Simulation summary

We ran DFT (LDA) on Zr$_9$W$_4$B [P6$_3$/mmc, No. 194] and found that its G-modulus is 45 GPa and its elastic modulus is 123 GPa.
When ScFe$_6$Ga$_6$ [Immm, No. 71] is calculated with DFT (r2SCAN), the G-modulus is 73 GPa and the elastic modulus is 185 GPa.
We ran DFT (r2SCAN) on Ca$_2$Pt$_2$Pb [C2/c, No. 15] and found that its G-modulus is 27 GPa and its elastic modulus is 73 GPa.
We ran r²SCAN+rVV10 on Bi$_4$InSe$_7$ [P3m1, No. 156] and found that its G-modulus is 19 GPa and its elastic modulus is 48 GPa.
We ran DFT (r2SCAN) on ScNbN$_2$ [R$\bar{3}$m, No. 166] and found that its G-modulus is 162 GPa and its elastic modulus is 405 GPa.
We ran r²SCAN+rVV10 on ordered Sb$_2$Te$_{2.5}$Se$_{0.5}$ [P2/m, No. 10] and found that its G-modulus is 20 GPa and its elastic modulus is 49 GPa.
We ran DFT (r2SCAN) on LiSmS$_2$ [R$\bar{3}$m, No. 166] and found that its G-modulus is 27 GPa and its elastic modulus is 69 GPa.
When ZrTiCu [I4mm, No. 107] is calculated with DFT (r2SCAN), the G-modulus is 53 GPa and the elastic modulus is 139 GPa.
We ran DFT (r2SCAN) on Nb$_5$W$_3$ [P4/mmm, No. 123] and found that its G-modulus is 52 GPa and its elastic modulus is 144 GPa.
We ran r²SCAN+rVV10 on K$_2$TaNiSe$_4$ [C2/c, No. 15] and found that its G-modulus is 10 GPa and its elastic modulus is 26 GPa.
When Ag$_2$AlBSe$_4$ [I$\bar{4}$, No. 82] is calculated with r²SCAN+rVV10, the G-modulus is 11 GPa and the elastic modulus is 32 GPa.
When Sc$_2$CoSn$_6$ [Cmmm, No. 65] is calculated with DFT (r2SCAN), the G-modulus is 44 GPa and the elastic modulus is 109 GPa.
We ran DFT-PBEsol on Zr$_4$TaAl$_3$ [I4/mcm, No. 140] and found that its G-modulus is 46 GPa and its elastic modulus is 122 GPa.
When Ti$_3$GeO$_8$ [Cmmm, No. 65] is calculated with r²SCAN+rVV10, the G-modulus is 125 GPa and the elastic modulus is 320 GPa.
We ran r²SCAN+rVV10 on Lu2WO6 [P2/c] and found that its G-modulus is 88 GPa and its elastic modulus is 227 GPa.
We ran r²SCAN+U+rVV10 on Pb5Ti5O14 [P1] and found that its G-modulus is 52 GPa and its elastic modulus is 131 GPa.